Simulation summary

| Crystal | System | Method | Remark | Result |
|---|---|---|---|---|
| GaAs | As-S pair (As_Ga–S_As), charge +1, atom: Ga with 1 S at 2.36 Å and 3 As at 2.42 to 2.46 Å, 2.4 Å from the defect | r²SCAN ΔSCF | such values missed their lab check, which had only other elements; one k-point can split like atoms by about 0.3 eV | Ga 2p core-level binding energy shift from the defect-free crystal 0.45 eV; Ga 2p initial-state CLS vs. defect-free bulk 0.38 eV; final-state contribution to the Ga 2p core-level shift relative to the perfect crystal 0.07 eV |
| amorphous oxide with a metal composition of In:Ga:Zn = 1:4:1 | Ga atom (with a share of the trapped electrons; neighbours O at 1.93, 1.93 and 1.94 Å; nearest metal Zn at 2.47 Å; 1.46 Å from the defect) at an O vacancy (charge 0; the missing O was bonded to 2 Ga and 1 Zn; nearest metals Zn at 1.3 Å, Ga at 1.5 Å, Ga at 2.9 Å, Ga at 3.2 Å and Ga at 3.3 Å) | HSE06 ΔSCF on r²SCAN geometries | not checked against measurements; a learned potential made the glass | gallium 2p core-level binding energy minus its mean value in the film without defects -0.18 eV |